Computed values

r²SCAN+rVV10 gives the (001) facet of zirconium aluminum oxide Zr3AlO (Cmcm) a γ_surf of 2.12 J m-2.
r2SCAN meta-GGA predicts that the (131) facet of titanium iron arsenide Ti4Fe2As3 (Amm2) (spin polarization neglected) has a γ_surf of 1.43 J m-2.
DFT (PBEsol) predicts that the (11-20) facet of intermetallic LaNi3Cu2 (P6/mmm) (spin polarization neglected) has a γ_surf of 1.82 J m-2.
r2SCAN meta-GGA gives the (100) facet of hafnium tin oxide HfSn7O16 (Immm) a γ_surf of 1.28 J m-2.
r²SCAN+rVV10 predicts that the (110) surface of Pd2Se (Pnma) has a γ_surf of 0.79 J m-2.
r2SCAN meta-GGA predicts that the (20-23) facet of hafnium iron silicide Hf2Fe3Si (P63/mmc) has a γ_surf of 2.66 J m-2.
DFT (PBEsol) predicts that the (100) surface of ScHf3N4 (Pm-3m) has a γ_surf of 1.64 J m-2.
r2SCAN meta-GGA gives the (11-1) surface of InAlTe3 (Cc) a γ_surf of 0.41 J m-2.
r2SCAN meta-GGA predicts that the (101) surface of MgHfAu4 (C2/m) has a γ_surf of 1.45 J m-2.
r2SCAN meta-GGA predicts that the (110) facet of intermetallic V4W3 (I4/mmm) has a γ_surf of 3.03 J m-2.
r2SCAN meta-GGA predicts that the (0001) facet of calcium aluminum silicide CaAl2Si2 (P-3m1) has a γ_surf of 0.90 J m-2.
r²SCAN+rVV10 predicts that the (-111) surface of Au3Sb(NO2)4(NO3)16 (P-1) has a γ_surf of 0.21 J m-2.
r2SCAN meta-GGA gives the (0001) surface of ScFeCo2 (R-3m) a γ_surf of 2.27 J m-2.
r²SCAN+rVV10 predicts that the (121) facet of tetragonal PdS has a γ_surf of 1.10 J m-2.
r²SCAN+rVV10 gives the (230) facet of Mg3PON3 (Pmn21) a γ_surf of 1.83 J m-2.
r2SCAN meta-GGA predicts that the (103) surface of CaB2C2 (I4/mcm) has a γ_surf of 1.50 J m-2.